Calculated properties

| compound | system | functional | remark | log10 of the through-sheet barrier-crossing rate (s⁻¹ per pore, from the gas phase at 1 bar, 25 °C) | log10 of the through-sheet barrier-crossing rate (s⁻¹ per pore, from the gas phase at 1 bar, 400 °C) |
|---|---|---|---|---|---|
| one He atom on free-standing graphene with a Stone-Wales defect | - | transition-state theory on rev-vdW-DF2 on r2SCAN+rVV10 geometries | not checked against measurements; rough, by a factor of ten or more; no tunnelling | -86.1 | -34.6 |
| one CO molecule on free-standing monolayer h-BN with a ten-atom hole (two fused rings) whose 8 rim atoms each carry one H | the relaxed defect's two sides differ, and one is called the upper | transition-state theory on HSE06-D3(BJ) on r2SCAN+rVV10 geometries | not checked against measurements; rough, by a factor of ten or more; no tunnelling | 0.6 | 3.8 |
| single Cl2 molecule on a suspended graphene membrane with a nanopore left by one missing six-membered ring and 6 nitrogen atoms replacing the rim carbons | - | transition-state theory on rev-vdW-DF2 on r2SCAN+rVV10 geometries | not checked against measurements; rough, by a factor of ten or more; no tunnelling | -10.3 | -1.9 |